Simulation summary

| Formula | Space group | System | Functional | Remark | Result |
|---|---|---|---|---|---|
| Br4 I2 Rb2 Ti1 | C2/m | (010) surface, 7.5 Å film | PET-OMAD-S (machine-learned potential) | - | surface energy 0.06 J/m² |
| D019 Ti₃In | - | (101̄0) surface, 5.1 Å film | hybrid DFT (HSE06) | - | work function 3.93 eV |
| Ca1 Pb2 S3 Sn1 Te1 | Pm | - | DFT (PBEsol) | doubtful: the gap is so narrow that the bands may be inverted | hole mass (harmonic mean over directions) 0.072 m_e |
| Ba2 Ge1 Ni1 | R3m | neutral Ba vacancy (site 2 of 2), 28-atom cell | optPBE-vdW | - | density of states within about 0.4 eV of the Fermi level 0.921 states/eV per atom |
| ordered V₃As₀.₇₅P₀.₂₅ | Fm3̄ | - | SevenNet-0 (machine-learned potential) | - | energy of formation -0.44 eV per atom |
| thortveitite-type Ca2As2O7 | C2/m | (110) surface, 16.6 Å film | DFT (r2SCAN) | doubtful: the cells may differ in a second way, such as a distortion that only some of them made, so their differences needn't come from the stated change | computed smallest direct gap 4.452 eV |
| Cs2 K2 Sb2 Zn1 | R3̄m | - | SevenNet-0 (machine-learned potential) | - | shear modulus (Hill average) 4.57 GPa; Young's modulus (Hill average) 11.24 GPa; elastic constant C11 12.31 GPa; elastic constant C12 4.44 GPa; elastic constant C13 3.07 GPa; elastic constant C33 16.51 GPa |
| Hf3Sn5B4N4 | Cm | - | AM05 | doubtful: it includes the strain energy of another functional's geometry | energy of formation -0.22 eV per atom |